Compound  Symmetry  Case  Functional  Remark  Result
Rb2Pb2AsBi  No. 156  -  LAK  -  formation energy -0.4 eV/atom
BaPt2Ag2Au  Cccm  -  PBEsol  -  density of states within about 0.4 eV of the Fermi level 0.381 states/eV per atom; shear modulus (Hill average) 43.87 GPa; Young's modulus (Hill average) 116.5 GPa; highest zone-centre vibration of the computed cell 218.5 cm⁻¹; Poisson's ratio (Hill average) 0.328; longitudinal speed of sound in a polycrystal 3.654 km/s
B2AsP  No. 115  2/2 SL  PBEsol  -  onset of strong absorption (10 per μm) 3.355 eV; reflectance at 589 nm 29.68 %; refractive index at 589 nm 3.393; extinction coefficient at 589 nm 0.008; refractive index at 193 nm 2.466; extinction coefficient at 193 nm 3.646
Ir2Sn2SeS  Pc  2 + 2 superlattice  PBEsol  doubtful  hole mass (harmonic mean over directions) 0.342 m_e
Ag2ZnCdInGa  Pm  2 + 2 superlattice  HSE06  doubtful: the cells may differ in a second way, such as a distortion that only some of them made, so their differences needn't come from the stated change  volume 19 Å³/atom
BiPbSnSbO4Cl2  No. 8  2/2 SL  LDA  -  mean electron effective mass 0.31 m_e
ordered KAl0.5In0.5Sb  No. 8  1/1 SL  HSE06  -  computed band gap 0.8 eV
ZrSnS2TeSe  Pm  1 + 1 superlattice  r²SCAN+D3(BJ)  -  formation energy -1.0 eV/atom
IrLaAs  No. 109  -  vdW-DF-cx  doubtful: it includes the strain energy of another functional's geometry  formation energy -1.0 eV/atom
GaAlTe3  No. 44  1/1 SL  r2SCAN  -  mean electron effective mass 0.35 m_e
BaPdAgBiSb  P4/nmm  1 + 1 superlattice  r2SCAN  -  formation energy -0.7 eV/atom
Rh5Cr  No. 123  -  PBEsol  -  formation energy 0.0 eV/atom